DFT results

- hexagonal TiNiGa (P-62m): PBEsol lowest ω$_{opt}$(Γ) (< 0 if imaginary) 129.8 cm-1
- cubic RhIrAl$_{2}$ (Fm-3m): HSE06 calculated energy gap 0.00 eV
- monoclinic Ga$_{4}$B$_{2}$N$_{4}$AsP (Cm): r2SCAN calculated energy gap 1.34 eV
- rhombohedral ordered Hf$_{1.5}$Zr$_{0.5}$Mo$_{3}$Cr (R3m): revTPSS (remark: doubtful: it includes the strain energy of another functional's geometry) heat of formation -0.10 eV/atom